Computed values

orthorhombic BrCl₅Fr₂Mn₂ (#38), uniaxial [100] strain of +1.6% | PBEsol (remark: not the ground state) | highest spin moment of any atom 4.429 μ_B | E(ε) − E(0) 1.012 meV atom⁻¹ | σ (uniaxial, tension positive) 0.694 GPa
tetragonal AlMo₂Ru₄Si₅ (#139) | HSE06 | electronic density of states near the Fermi level (within about 0.4 eV) 0.420 states/eV per atom
orthorhombic Au₂GeSe₃ (#44) | PET-MAD-S 1.6 (machine-learned potential) | lowest zone-center optical phonon frequency (negative if imaginary) 24.61 cm^-1
orthorhombic GeSnV₂ (#25) | HISS | electronic density of states near the Fermi level (within about 0.2 eV) 0.421 states/eV per atom
hexagonal CsNaS (#194) | PBEsol | bulk elastic modulus 21 GPa
monoclinic HgLi₂S₃SiTe (#8) | PBEsol | calculated energy band gap 1.09 eV
KNO3 (R3m), +1% biaxial strain in the (10-10) plane, other dimensions held | PBEsol | E(ε) − E(0) -0.069 meV atom⁻¹ | average in-plane normal stress (+ tensile, − compressive) 0.374 GPa
orthorhombic BrCsF₂ (#58), +1.5% (010) biaxial strain | r²SCAN | distance from F to its farthest first-shell neighbor 1.974 angstrom | lattice strain Δd/d0 of the (010) planes -1.168 %
rhombohedral Ge₃Sn (#160), +0.5% (0001) biaxial strain | PET-OMAD-S (machine-learned potential) | E(ε) − E(0) 0.435 meV atom⁻¹ | average in-plane normal stress (+ tensile, − compressive) 0.542 GPa
orthorhombic SSeSr₄Te₂ (#65) | HSE06 | crystal density 4.435 g/cm³ | nearest-neighbor distance averaged over all atoms 3.202 angstrom | lattice parameter a 9.122 angstrom | cell length b 12.90 angstrom | length of lattice vector c 4.560 angstrom | mean interatomic distance between tellurium and its 6 nearest neighbouring atoms 3.225 angstrom
rhombohedral La₂O₆SnSr (#146), under an applied pressure of 4 GPa | PET-MAD-S 1.6 (machine-learned potential) | volume 15.1 Å³ per atom
TiNbSnC (P-6m2) | MS2 | electronic density of states near the Fermi level (within about 0.2 eV) 0.568 states/eV per atom
InFeF6 (P-1), -0.5% uniaxial strain along [11-20] | HSE06 | volume 14.9 Å³ per atom
Ag2Te (Cmcm) | HSE06 | calculated lowest direct bandgap 1.229 eV
In2PdNi (P4/mmm) | LDA | lowest zone-center optical phonon frequency (negative if imaginary) 46.41 cm^-1
orthorhombic Ag₂In (#63), (001)-plane biaxial strain: +1.5%, cell clamped out of plane | HSE06 | lowest zone-center optical phonon frequency (negative if imaginary) 57.39 cm^-1
Sc2SiO5 (I41/amd) | PBEsol | zero-frequency electronic refractive index (directional average) 1.947 | birefringence n∥ − n⊥ relative to the optic axis -0.071; vs experimental value: Sc2SiO5 (monoclinic C2/c): refractive index = 1.82 (single crystal, least principal value)
monoclinic Al₄Hf₆NbTa (#12) | rev-vdW-DF2 (remark: doubtful: it includes the strain energy of another functional's geometry) | mixing enthalpy with respect to P-3m1 Hf₃NbAl₂ and P-3m1 Hf₃TaAl₂ 0.052 meV atom⁻¹
rhombohedral Ir₄NiSi₂ (#166), +3% (0001) biaxial strain | PBEsol | lowest zone-center optical phonon frequency (negative if imaginary) 98.47 cm^-1
Ta2Mo2S7Se (P3m1) | rVV10 | electronic density of states near the Fermi level (within about 0.4 eV) 0.526 states/eV per atom | Voigt–Reuss–Hill shear modulus 33.31 GPa | Young's modulus (Voigt–Reuss–Hill average) 81.85 GPa | elastic stiffness coefficient c11 161.0 GPa | elastic stiffness coefficient c12 24.06 GPa | elastic stiffness coefficient c13 20.60 GPa
SrC2 (P42/mnm) | HSE06 | calculated lowest direct bandgap 3.558 eV
cubic Ir₇V (#225) | HSE06 | volume 13.8 Å³ per atom
beta-molybdenum disilicide | HSE06 | calculated energy band gap 0.54 eV
orthorhombic AuLaSnZn₂ (#44) | r2SCAN-L | electronic density of states near the Fermi level (within about 0.2 eV) 0.362 states/eV per atom